DFT results

Calculations on Ni substituting for Si at the asymmetric 104° grain boundary (2 -3 5)/(-1 0 -1) in MnP-type NiSi (most stable configuration found, antisite areal density 6.33 nm⁻²) with RPBE (remark: not checked against measurements; may depend on the cell's size) yield a per-antisite average segregation energy relative to a bulk NiSi substitutional site (negative values favour segregation) of -1.19 eV.